{"compound": "Li2TlAsSe4", "space_group": "I-42m", "method": "r²SCAN+rVV10", "mean electron effective mass [electron masses]": 0.99}
{"compound": "BaSrZnMoO6", "space_group": "F-43m", "method": "PET-MAD-S 1.6 (machine-learned potential)", "volume [Å³ per atom]": 13}
{"compound": "ScInGaAl3P6", "space_group": "P3", "method": "PET-OMat-S+D3(BJ) (machine-learned potential)", "formation energy [eV per atom]": -0.5}
{"compound": "Pt4Ag", "space_group": "C2/m", "method": "EAM (force field)", "highest zone-centre vibration of the computed cell [cm⁻¹]": 217.3}
{"compound": "In3AlNSb3", "space_group": "Amm2", "system": "shear strain of +4.5% between the [010] and [001] directions", "method": "HISS", "remark": "without LO-TO splitting", "highest zone-center phonon frequency [cm⁻¹]": 476}
{"compound": "ZrGeO4", "space_group": "Cmmm", "system": "+3% biaxial strain in the (001) plane", "method": "GAM", "energy relative to the unstrained cell [meV/atom]": 17.28, "mean in-plane stress, positive in tension [GPa]": 8.022}
{"compound": "ZrNb2Pt", "space_group": "P42/mmc", "method": "DFT-r2SCAN", "density of states within about 0.2 eV of the Fermi level [states/eV per atom]": 0.657}
{"compound": "ordered LaAgSi0.5Sn0.5", "space_group": "P3m1", "method": "DFT-r2SCAN", "lattice constant a [Å]": 4.654, "lattice constant c [Å]": 8.098, "density [g/cm³]": 7.000, "mean distance to the nearest neighbour [Å]": 2.886}
{"compound": "Ag5AuO4", "space_group": "C2/m", "method": "DFT-r2SCAN", "volume [Å³ per atom]": 17}
{"compound": "Hf3TaC", "space_group": "Pm-3m", "method": "SOGGA", "density of states within about 0.2 eV of the Fermi level [states/eV per atom]": 0.920}
{"compound": "Cu3ZnGa2", "space_group": "P4/mmm", "method": "DFT-r2SCAN", "remark": "without LO-TO splitting", "highest zone-center phonon frequency [cm⁻¹]": 196}
{"compound": "BeZn3S2Se2", "space_group": "Cmm2", "method": "PET-OMat-S+D3(BJ) (machine-learned potential)", "volume [Å³ per atom]": 19}
{"compound": "CdCN2", "space_group": "I-42d", "system": "under biaxial strain of +1.5% in the (100) plane", "method": "GLLB-SC", "theoretical band gap [eV]": 4.5}
{"compound": "TaRuRhGa", "space_group": "F-43m", "system": "using the ZrRuRhGa cell parameters", "method": "DFT (LDA)", "density of states within about 0.2 eV of the Fermi level [states/eV per atom]": 0.966, "mean Fermi velocity [10⁵ m/s]": 2.401}
{"compound": "Ti2PtPd", "space_group": "Cmmm", "method": "LDA (VWN)", "density of states within about 0.2 eV of the Fermi level [states/eV per atom]": 1.128, "mean Fermi velocity [10⁵ m/s]": 3.719}
{"compound": "Cs2AgCl7", "space_group": "I4/mmm", "method": "DFT-PBEsol", "remark": "doubtful", "mean electronic relative permittivity": 5.898, "long-wavelength refractive index (mean over directions)": 2.429}